Simulation summary

Calculations on Sn2ZrSe6 (R-3) (-1.2% biaxial strain in the (0001) plane) with r2SCAN+D3(BJ) (remark: without LO-TO splitting) yield a highest Γ-point phonon frequency of 257 cm⁻¹.
Calculations on Cr5MoSi2 (P-4m2, tetragonal) with GGA-PBEsol yield an incompressibility of 264 GPa.
Calculations on Bi2Te3-type In2Te3 (+2.4% uniaxial strain along [0001], other dimensions held) with LDA+SOC yield a mean density of states in a window of roughly ±0.2 eV centred on EF of 0.378 states/eV per atom.
With GGA-PBEsol, we obtain for LiHfPdGa (F-43m, cubic) an E_f of -0.63 eV per atom.
With r²SCAN, we obtain for Y2MgAl (P4/mmm, tetragonal) (on the lattice of Y2ZnAl) an electrical resistivity at 300 K of 39.9 μΩ·cm.
Calculations on InAl4N5 (R-3m, rhombohedral) with r²SCAN yield an E_f of -1.09 eV per atom.
With MS0, we obtain for K2OsO2Br3Cl (Fmm2, orthorhombic) a volume of 27.0 Å3/atom.
With HSEsol+SOC, we obtain for SrPtZnAl2 (I4mm) a volume of 20.0 Å3/atom.
Calculations on BaPb3S4 (Cmmm) (+1.6% uniaxial strain along [010]) with GGA-PBEsol (remark: without LO-TO splitting) yield a highest Γ-point phonon frequency of 246 cm⁻¹.
Calculations on BAl3P3As (Pmm2, orthorhombic) with PET-OMAD-S (machine-learned potential) yield an incompressibility of 92 GPa.
Calculations on Sc3Sb2S (P-3m1, trigonal) with r2SCAN+SOC yield a mean density of states in a window of roughly ±0.2 eV centred on EF of 0.333 states/eV per atom.
With LDA+SOC, we obtain for CoSn2 (I4/mcm, tetragonal) (+1.2% uniaxial strain along [100]) a mean density of states in a window of roughly ±0.2 eV centred on EF of 0.506 states/eV per atom.